[r²SCAN] LiCrSSe (space group R3m), (11-20) surface, 7.2 Å film: E_vac − E_CBM = 4.69 eV
[PET-OMAD-S (machine-learned potential)] SnWO4 (space group I41md, #109), neutral tin vacancy, 24-atom cell, from the pure elements: energy of formation = 0.19 eV
[PET-OMat-S (machine-learned potential)] Hg2AsI (space group R3m, #160), neutral mercury on the iodine site, 28-atom cell, from the pure elements: energy of formation = 1.48 eV
[GGA-PBE] Ni2Cu3 (110) surface (space group I4/mmm, #139), 5.3 Å film (remark: doubtful: it includes the strain energy of another functional's geometry): γ_surf = 2.14 J m⁻²
[r²SCAN] CdSiBi2 (110) surface (space group I-42d, #122), 6.9 Å film: mean nearest-neighbor separation = 2.711 angstrom, film thickness (nucleus to nucleus) = 5.590 angstrom, smallest interatomic separation = 2.603 angstrom
[DFT-LDA] Pt3Pd2Ni3Si4 (space group Pm, #6): mean density of states in a window of roughly ±0.4 eV centred on EF = 0.221 states/eV per atom
[GGA-PBEsol] GeSi4C (11-20) surface (space group P3m1, #156), 3.6 Å film: γ_surf = 0.70 J m⁻²
[WC] Pt5InP (space group P4/mmm, #123): mean density of states in a window of roughly ±0.4 eV centred on EF = 0.234 states/eV per atom
[rev-vdW-DF2] ZrMoS4 (space group P-6m2), neutral Mo-on-S antisite (next to 3 Mo), 24-atom cell: mean radial shift ⟨Δr⟩ of the defect's first neighbours (negative if inward) = -0.164 angstrom, largest displacement of a host atom = 0.362 angstrom
[GGA-PBEsol] zinc-blende InAs (space group F-43m, #216), gallium dopant on an indium site, 1 in 16: lattice parameter a = 6.065 angstrom, mean dopant-site bond length (CN = 4) = 2.486 angstrom, relative change in volume per atom = -1.294 %
[r²SCAN] Si6Ge3CSn2 (space group Cm, #8) (remark: doubtful: the cell and its end members may not have kept one structure): Si3Ge2Sn–Si3C2Sn mixing energy (Cm endmembers as reference) = 60.33 meV per atom
[revPBE] BaAl2Si2 (space group Pnma), (010) surface, 6.4 Å film (remark: doubtful: it includes the strain energy of another functional's geometry): γ_surf = 0.78 J m⁻²